Simulation summary

crystal & symmetry & case & theory & hole eff. mass (directional harmonic avg.) [m0] \\
\hline
SnSi5C6 & P3m1 & -2.4% biaxial strain in the (0001) plane & TPSS & 0.587 \\